DFT results

Crystal	Symmetry	Functional	Result
Ni-Rh-Al compound NiRh4Al3	P4/mmm	DFT (r2SCAN)	ρλ along the worst axis 34.5 ×10⁻¹⁶ Ω m²; current spin polarisation P 45 %
silver tin telluride (Ag3SnTe3)	R-3	r2SCAN+rVV10	ρλ along the worst axis 84.6 ×10⁻¹⁶ Ω m²
Hf3WAl8	R3m	DFT (r2SCAN)	ρλ along the worst axis 21.2 ×10⁻¹⁶ Ω m²
tantalum nickel boride (Ta2NiB3)	Fmmm	DFT (r2SCAN)	ρλ along the worst axis 28.9 ×10⁻¹⁶ Ω m²
Mn-Sn compound Mn3Sn2	R-3m	DFT (r2SCAN)	ρλ along the worst axis 33.0 ×10⁻¹⁶ Ω m²
ScPd6Sn2	C2/m	DFT (r2SCAN)	ρλ along the worst axis 23.4 ×10⁻¹⁶ Ω m²
V-W-Cr compound VW6Cr	Cmmm	DFT (r2SCAN)	ρλ along the worst axis 9.86 ×10⁻¹⁶ Ω m²
Rh6SiB2	Immm	DFT (r2SCAN)	ρλ along the worst axis 18.1 ×10⁻¹⁶ Ω m²